Computed values

When gaseous AlBr3(SMe2) (name: tribromo(dimethyl sulfide)aluminium) is calculated with ωB97X-D3(BJ), the Hirshfeld charge on the Al atom is 0.29 e, the Hirshfeld charge on each Br atom is -0.21 e and the Hirshfeld charge on the dimethyl sulfide ligand is 0.35 e.